r2SCAN gives a neutral indium antisite on the phosphorus site (next to 1 Ga and 3 In) in ordered In$_{0.5}$Ga$_{0.5}$P$_{0.75}$Sb$_{0.25}$ (P1) (periodic cell with 32 atoms) an average outward relaxation of the first-neighbor shell around the defect of 0.152 angstrom and a largest displacement magnitude among host-lattice atoms of 0.265 angstrom. r2SCAN gives a neutral nitrogen vacancy (site 1 of 2) in Hf$_2$YN$_3$ (Immm) (periodic cell with 30 atoms) an average outward relaxation of the first-neighbor shell around the defect of 0.049 angstrom and a largest displacement magnitude among host-lattice atoms of 0.091 angstrom. r2SCAN predicts that a neutral selenium antisite on the germanium site in Y$_6$Ge$_2$As$_3$Se (P$\bar{1}$) (periodic cell with 36 atoms) has an average outward relaxation of the first-neighbor shell around the defect of 0.043 angstrom and a largest displacement magnitude among host-lattice atoms of 0.092 angstrom. r2SCAN predicts that a neutral gallium antisite on the aluminum site in AlGaBeTe$_4$ (I$\bar{4}$) (periodic cell with 35 atoms) has an average outward relaxation of the first-neighbor shell around the defect of 0.007 angstrom and a largest displacement magnitude among host-lattice atoms of 0.015 angstrom. PBEsol predicts that a neutral nitrogen vacancy (next to 1 Cr and 5 Ti) in CrTi$_4$CN$_4$ (C2/m) (periodic cell with 30 atoms) (remark: not the ground state) has an average outward relaxation of the first-neighbor shell around the defect of 0.088 angstrom and a largest displacement magnitude among host-lattice atoms of 0.107 angstrom. r2SCAN predicts that a neutral Li vacancy in LiCrP2O7 (P21) (44-atom cell) has an average outward relaxation of the first-neighbor shell around the defect of 0.082 angstrom and a largest displacement magnitude among host-lattice atoms of 0.116 angstrom. r2SCAN predicts that a neutral Al-on-Co antisite (site 1 of 3) in Co5Ni2Al7 (P-1) (28-atom cell) (remark: doubtful: the result may have an error that comes from the set-up or the analysis) has an average outward relaxation of the first-neighbor shell around the defect of 0.036 angstrom. r2SCAN predicts that a neutral As vacancy (site 2 of 2) in Y8SiAs4S3 (R-3m) (32-atom cell) has an average outward relaxation of the first-neighbor shell around the defect of 0.032 angstrom and a largest displacement magnitude among host-lattice atoms of 0.046 angstrom.